compound  system  method  remark  smallest bonded O–Mg distance [Å]  max. O-Mg bond distance [Å]  r(O_surf–Si_ads) [Å]
clean MgO(100) slab  surface O atom (bonded to 4 Mg, and to Si of the adsorbate; 0.5 Å above the adsorbate-free surface's top heavy atom) beside intact adsorbed SiH2Cl2, areal coverage of 0.71 per square nanometer  r2SCAN+rVV10  a bond of the surface opens  2.27  2.28  1.68